vdW-DF2 predicts that Ti3PtS8 [P-3m1] has a volume per atom of 21.4 Å³/atom.